According to r²SCAN, Si: the Si(001) surface with 1 Si and 4 H added, structure 3cf9a2 has an energy relative to the initial configuration of -2.26 eV.
At the r²SCAN level, HfO2: monoclinic HfO2 with 1 N and 1 O added, in charge state −1, structure 4303bb shows an energy relative to the initial configuration of -0.47 eV.